When L12 ScGa3 is calculated with vdW-DF2 (remark: doubtful), the density of states within about 0.4 eV of the Fermi energy is 0.361 states/eV per atom.

We ran MS1 on the Si_Sn^0 defect (site 4 of 5) in Sn5Ge4Si (space group Cm, monoclinic) (30-atom cell) and found that its density of states within about 0.4 eV of the Fermi energy is 0.062 states/eV per atom.

When a neutral Ta-on-Nb antisite (site 1 of 2) in TaNb2MoS8 (space group Cm) (24-atom cell) is calculated with r2SCAN+rVV10+SOC, the density of states within about 0.4 eV of the Fermi energy is 0.514 states/eV per atom.

We ran r2SCAN+rVV10 on HfTiRh6In4 (space group Amm2, orthorhombic) and found that its density of states within about 0.4 eV of the Fermi energy is 0.461 states/eV per atom.

When the Ge_C defect (site 6 of 7) in V2Nb3Ta2C7 (space group R3m, rhombohedral) (4.76% Ge) is calculated with BEEF-vdW, the density of states within about 0.4 eV of the Fermi energy is 0.453 states/eV per atom.

When the V_W^0 defect (next to 6 Nb and 2 W) in Nb3W5 (space group Im-3m, cubic) (32-atom cell) is calculated with HSE03, the density of states within about 0.4 eV of the Fermi energy is 0.561 states/eV per atom.

We ran r2SCAN on a neutral Sb vacancy in AuSn3Sb2 (space group I4/mmm) (30-atom cell) and found that its density of states within about 0.4 eV of the Fermi energy is 0.432 states/eV per atom.

We ran r2SCAN on the Ru_Co defect (9-fold site) in Co5Sn7 (space group I4mm, tetragonal) (1 in 15) and found that its density of states within about 0.4 eV of the Fermi energy is 0.591 states/eV per atom.

When the Pt_Ni defect in D011 NiAl3 (1 in 8) is calculated with BLYP, the density of states within about 0.4 eV of the Fermi energy is 0.288 states/eV per atom.

We ran N12 on the La_Sr defect in orthorhombic SrCuO2 (1 in 8) and found that its density of states within about 0.4 eV of the Fermi energy is 0.234 states/eV per atom.

When the Hf_Ti defect in TiNi2Te3 (space group P21/m, monoclinic) (1 in 4) is calculated with rVV10, the density of states within about 0.4 eV of the Fermi energy is 0.848 states/eV per atom.

When the O_i^0 defect in V2W (space group I4/mmm, tetragonal) (27-atom cell) is calculated with PBEsol, the density of states within about 0.4 eV of the Fermi energy is 0.922 states/eV per atom.